Calculations on Ca$_6$InGaO$_2$ (space group Fm$\bar{3}$m) with hybrid DFT (HSE06) yield a computed E$_{gap}$ of 0.00 eV.
Calculations on Al2ScSn (space group P4/mmm) with PET-OMat-S (machine-learned potential) yield a volume of 19.7 Å³ per atom.
With DFT (PBEsol), we obtain for Ba4SbP (space group Cmcm) a volume of 37.4 Å³ per atom.
Calculations on Cs3Rb2CuSb2 (space group R-3m) with hybrid DFT (HSE06) yield a computed min. direct gap of 1.886 eV.
Calculations on Au$_3$Al (space group R$\bar{3}$m) with r2SCAN+SOC (remark: doubtful) yield a mean carrier speed at the Fermi energy of 6.995 10⁵ m/s.
Calculations on W$_2$VC$_2$Si (space group Amm2) with DFT (r2SCAN) yield a volume of 11.8 Å³ per atom.
With hybrid DFT (HSE06), we obtain for Fe$_6$ZnGe (space group P4/mmm) (remark: doubtful: it relaxed to a cell whose proportions differ from the given one's by over 8%) a mean density of states in a window of roughly ±0.2 eV centred on E$_F$ of 0.404 states/eV per atom, a spin polarization around the Fermi energy of -30.87 % and a maximum site-projected spin moment of 3.075 μB.
With SevenNet-0 (machine-learned potential), we obtain for Y$_3$Zn$_2$Si (space group P4/mmm) (remark: without LO-TO splitting) a top zone-centre optical mode of 203 cm^-1.
With r2SCAN+SOC, we obtain for Pt$_4$Pd$_4$ZnAg (space group C2/m) a mean density of states in a window of roughly ±0.4 eV centred on E$_F$ of 1.089 states/eV per atom.
Calculations on Rb$_2$AgRhH$_6$ (space group P$\bar{3}$m1) with DFT (r2SCAN) yield a directional harmonic mean hole mass ⟨1/m$_h$*⟩⁻¹ of 1.419 m_0.
With optB86b-vdW, we obtain for ZnAl$_2$O$_4$ spinel (space group Fd$\bar{3}$m) (-1.5% axial strain in the [111] direction) a strain energy per atom of 2.427 meV per atom and a σ (uniaxial, tension positive) of -5.092 GPa.
With BEEF-vdW, we obtain for Co$_2$FePd$_5$ (space group I4/mmm) a computed E$_{gap}$ of 0.00 eV.